DFT results

Q: What does LAK + Landauer transport give for Mg substituted for Si at the (011) twin boundary in TiSi₂ (C54 structure) (3.53 solute atoms per nm², with a the shortest axis and c the longest) (remark: the same calculation in r2SCAN missed its lab check on pure metals' clean boundaries; the solute hardly binds there; the solute's site lies off the boundary plane; may not be converged)?
A: The impurity-induced excess boundary resistance (resistance × area) is 0.787 fΩ m², the area-normalized resistance is 1.60 fΩ m², the mean electron reflectivity is 49.6 % and the Landauer conductance divided by cross-sectional area is 0.3099 ×10¹⁵ S/m².

Q: What does PBEsol on r²SCAN geometries give for P substituting for Si at the (111) coherent twin boundary in SiC (space group F4̄3m, No. 216) (a rotation twin, charge +1) (remark: not checked against measurements)?
A: The dopant segregation energy at the site closest to the fault plane, taken from the side of the polar fault with the lower dopant energy, negative values meaning segregation is favored is 0.142 eV and the minimum segregation energy over sites near the planar fault, for the side of the polar fault on which the defect has the lower energy, negative if bound to the fault is 0.004 eV.

Q: What does ωB97M-V/SMD//B3LYP-D4 with 12 explicit outer waters give for the reduction [SnCl₂(OH)₃(H₂O)]⁻ + 2 H⁺ + 2 e⁻ → [SnCl₂(OH)]⁻ + 3 H₂O in aqueous solution (remark: the method's mean absolute error on like measurements is 0.19 V)?
A: The E°_red (vs. SHE) is 0.15 V.

Task: estimate the RPBE//r²SCAN+rVV10 result for the reaction Al* + 3 F* + 3 H(Me2amd)(g) → Al vacancy + Al(Me2amd)3(g) + 3 HF(g) (Me2amd = N,N'-dimethylacetamidinate) at a top Al atom (originally bonded to 2 O and 2 F) on a-Al₂O₃ with 7.2 F/nm² (1.11 nm² cell) (remark: r2SCAN+rVV10 missed its lab check on which materials etch; one patch of a glass that a learned potential made; the surface is metastable, as it has a lower form).
Answer: net reaction energy per atom removed 3.30 eV

Task: estimate the r²SCAN+rVV10//rev-vdW-DF2 result for CH₃CH₂CH adsorbed on the Mo/N-terminated (001) surface of β-Mo₂N (remark: the same calculation in rev-vdW-DF2 missed its lab check).
Answer: formation energy ΔEf with respect to gaseous CH₄ and H₂ 1.75 eV

Q: What does ωB97M-V//ωB97X-D3(BJ) give for gaseous CHF2CF2O (remark: not checked against measurements)?
A: The adiabatic electron affinity (AEA) is 4.24 eV.

Q: What does ωB97X-D3(BJ) give for the gas-phase ligand exchange Ir(EtCp)(chd) + AlH3 → IrH(chd) + AlH2(EtCp) (chd: 1,3-cyclohexadiene)?
A: The d(Ir–H) of the new bond in the first product is 1.66 Å, the Mayer bond order (MBO) of the newly formed Ir–H bond in the first product is 0.94, the partial atomic charge (Hirshfeld) on Ir in product 1 is 0.11 e, the Al-C distance (new bond, second product) is 2.22 Å, the Mayer bond order of the second product's new aluminum–carbon bond is 1.87 and the q(Al) (Hirshfeld, second product) is 0.39 e.

Task: estimate the rev-vdW-DF2 result for Al(CH₃)(ads) on Rh(211) (1.07 nm² cell).
Answer: work function at a coverage of 0.9 per nm² 5.09 eV, adsorbate Bader charge, averaged over the adlayer, at 0.9 adsorbates/nm² 1.25 e, work function at a coverage of 3.7 per nm² 5.03 eV, adsorbate Bader charge, averaged over the adlayer, at 3.7 adsorbates/nm² 1.25 e, work function at a coverage of 5.6 per nm² 4.85 eV and adsorbate Bader charge, averaged over the adlayer, at 5.6 adsorbates/nm² 1.23 e

Q: What does LAK on r²SCAN geometries give for an O atom (bonded to 2 Ga and 1 Zn; 2.57 Å from the defect) at interstitial H (charge -1; as a hydroxyl; nearest metals Zn at 2.5 Å, In at 2.7 Å, Ga at 2.7 Å, Ga at 2.9 Å and Ga at 3.0 Å) in non-crystalline In–Ga–Zn oxide with [In]:[Ga]:[Zn] = 2:1:2 (remark: such values missed their lab check; a learned potential made the glass; it may ionize in a larger cell; metals trap two of the electrons, and in HSE06 such forms are almost never as stable as charge +1; includes a lasting rearrangement of the glass)?
A: The ¹⁷O QCC (C_Q) is 4.51 MHz.

Q: What does r²SCAN+rVV10 give for the reaction Ru(tmm)(CO)3 → Ru(tmm)(CO)2* + CO* (Ru(tmm)(CO)3 = tricarbonyl(trimethylenemethane)ruthenium) at a full inhibitor layer of pivalic acid (bound by tBuCOOH → C5H9O2* + ½ H2; 3.8 per nm²), less one molecule per cell, on clean (0001) facet of Ru (1.57 nm² cell) (remark: the inhibitors move aside, over an unknown barrier)?
A: The transition-state Ru-C distance of the reacting pairs, shorter of the two is 2.29 Å, the longer reacting Ru–C bond distance at the saddle point is 3.56 Å and the distance between the two reacting ruthenium atoms at the transition state is 2.95 Å.

Task: estimate the HISS result for a rhodium-for-zirconium substitution (Rh_Zr) in monoclinic ZrO₂ (net spin 0 μB at charge -1 and 1 μB at charge -2) (remark: one charge is never the lowest (negative U)).
Answer: configuration-coordinate difference ΔQ between the q = -1 and q = -2 equilibrium geometries 2.41 amu^½ Å and largest shift in atomic position between the relaxed -1 and -2 charge states 0.29 Å

Task: estimate the PBEsol result for the Σ3 (111)[1-10] symmetric tilt grain boundary in CsCl-type RuAl (remark: not checked against measurements).
Answer: σGB (grain boundary energy) 1.539 J m-2

Q: What does PBE0-D3(BJ) give for the gas-phase reaction Mg(acac)2 → Mg(acac) + acac (acac: acetylacetonato) (remark: not checked against measurements)?
A: The DH_298 (bond dissociation enthalpy) is 509.1 kJ/mol and the entropy of reaction at 298 K and 1 bar is 214 J/(mol K).

Task: estimate the LAK ΔSCF on r²SCAN geometries result for the nearest metal to an H on metal at an O vacancy holding one H (charge +1) in amorphous Ga-Zn oxide (Ga:Zn = 1:2) (remark: not checked against measurements; a learned potential made the glass; without the cell's charged background, about 0.2 eV higher per unit of positive charge; some sites include a lasting rearrangement of the glass).
Answer: ΔEB(Ga 2p) relative to the Ga average in the defect-free film (mean of 4 sites where the atom is Ga) 0.08 eV, Ga 2p binding energy minus its mean value in the defect-free film (minimum over 4 Ga sites) -0.07 eV and Ga 2p core-level binding energy shift relative to the Ga average in the defect-free film (maximum over 4 sites where the atom is Ga) 0.25 eV

Task: estimate the r²SCAN+rVV10 result for a T-phase (P42/nmc) HfO₂ (101) film with 6 layers of metal ions and vacuum on both sides (indexed on a 3.6 × 3.6 × 5.2 Å cell, bare, doped with 1 Al for Hf and 1 F for O per 45 Å² cell, dopants in the middle layers) (remark: not checked against measurements; the doped film is only metastable).
Answer: mean effective co-ordination number of aluminum 4.0, mean Al–ligand bond length 1.840 Å, average Bader charge of Al 2.50 e, mean number of cations bound to F 3, mean F–ligand bond length 2.160 Å and average Bader charge of F -0.78 e

Q: What does r²SCAN+rVV10 give for (cyclopentadienyl)tris(dimethylamido)hafnium adsorbed on a full inhibitor layer of pyridine (bound by pyridine → C5H4N* + ½ H2; 4.7 per nm²) on clean (110) facet of W (1.48 nm² cell)?
A: The shortest C–H distance between the molecule and an inhibitor (C in the molecule, H in the inhibitor) is 2.51 Å, the height of the precursor Hf atom above the topmost heavy atom of the undisturbed layer is 3.7 Å and the Q_Bader(adsorbate) is 0.00 e.

Task: estimate the r²SCAN + T-matrix and Boltzmann transport result for interstitial hydrogen (Hᵢ) in C (space group Fd3̄m, No. 227) (charge -1, no free-carrier scattering, 1e20 defects/cm³) (remark: this method missed its lab check on dopants that give free carriers).
Answer: reduction in lattice thermal conductivity at 300 K 54 % and additional thermal resistivity at 300 K 0.50 m K/kW

Q: What does r²SCAN+rVV10 give for a Pca2_1 HfO₂ (011) slab in vacuum (8 cation layers) (polar axis c, with 4 H2O taken up on each face and 1 × (H⁺ taken off on the positive face and H⁺ added on the negative face) per 37 Å² cell) (remark: not checked against measurements)?
A: The cation Bader charge averaged over cation layer 1 (layer 1 at the positive polar face) is 2.65 e, the cation Bader charge averaged over cation layer 2 (layer 1 at the positive polar face) is 2.67 e, the cation Bader charge averaged over cation layer 3 (layer 1 at the positive polar face) is 2.66 e, the cation Bader charge averaged over cation layer 4 (layer 1 at the positive polar face) is 2.66 e, the cation Bader charge averaged over cation layer 5 (layer 1 at the positive polar face) is 2.66 e and the cation Bader charge averaged over cation layer 6 (layer 1 at the positive polar face) is 2.66 e.

Q: What does r²SCAN+rVV10 give for tetragonal (P42/nmc) HfO2 with Fe on 18.8% of the cation sites and compensating vacancies on 4.69% of the O sites (stress-free, one quasi-random Hf26Fe6O61 cell) (remark: not checked against measurements; the tetragonal cell is distorted, and is tetragonal only on average)?
A: The one third of the trace of the optical dielectric tensor is 5.00.

Task: estimate the r²SCAN+rVV10 result for a Pca2_1 Hf₀.₅Zr₀.₅O₂ (011) slab in vacuum (8 cation layers) (polar axis c, Hf and Zr in alternate planes, at -1.5% biaxial strain, bare, faces named by its polarization as cut) (remark: not checked against measurements; the film left that phase as it relaxed, and what it became depends on the search).
Answer: interlayer spacing between cation layers 1 and 2 (numbered from the positively polarized surface) 1.181 Å, interlayer spacing between cation layers 2 and 3 (numbered from the positively polarized surface) 2.496 Å, interlayer spacing between cation layers 3 and 4 (numbered from the positively polarized surface) 1.324 Å, interlayer spacing between cation layers 4 and 5 (numbered from the positively polarized surface) 2.399 Å, interlayer spacing between cation layers 5 and 6 (numbered from the positively polarized surface) 1.325 Å and interlayer spacing between cation layers 6 and 7 (numbered from the positively polarized surface) 2.496 Å

Q: What does HISS give for interstitial O in amorphous In-Zn oxide (In:Zn = 1:1) (at a site where it rests at charge 0 as a peroxide ion, with O bonded to Zn at 1.94 Å, In at 2.22 Å, Zn at 2.38 Å, and O bonded to Zn at 1.95 Å, In at 2.28 Å, Zn at 2.47 Å) (remark: a learned potential made the glass; not checked against measurements, and a related check on crystals missed; a single hole may be bound too weakly; one site in one model)?
A: The (0/1−) defect level below the bottom of the conduction band is 0.36 eV, the (1−/2−) defect level below the bottom of the conduction band is 1.53 eV, the (0/1−) defect level above the top of the valence band is 2.53 eV and the (1−/2−) defect level above the top of the valence band is 1.36 eV.

Task: estimate the HSE06 on r²SCAN geometries result for a Ga atom (bonded to 4 O; 3.74 Å from the defect) at an O vacancy holding one H (charge -1; as H on metal; the missing O was bonded to 2 Ga and 2 Zn; nearest metals Ga at 1.1 Å, Ga at 1.7 Å, Zn at 2.5 Å, Ga at 3.2 Å and Zn at 3.4 Å) in amorphous Ga-Zn-O with Ga:Zn = 2:1 (remark: such values missed their lab check; a learned potential made the glass; metals trap two of the electrons, and in HSE06 such forms are almost never as stable as charge +1; includes a lasting rearrangement of the glass).
Answer: C_Q(⁷¹Ga) -19.6 MHz

Task: estimate the ωB97M-V//ωB97X-D3(BJ) result for the gas-phase reaction e + IrCl(PF₃) → Ir(PF₃) + Cl⁺ + 2e (remark: not checked against measurements).
Answer: thermochemical threshold at 0 K 16.43 eV

Task: estimate the DD-PBE0 on HSE06 geometries result for a chromium-for-gallium substitution (Cr_Ga) in hexagonal GaN (charge +1, spin 1, about C3v symmetry, nucleus: Ga with 4 N at 1.94 to 1.95 Å, 5.52 Å from the atom with the most spin, mean of 3 alike) (remark: the isotropic part lacks core polarization).
Answer: isotropic hf interaction constant a of ⁶⁹Ga 1.10 MHz and ⁶⁹Ga anisotropic hyperfine parameter b (A∥ = a + 2b) 0.12 MHz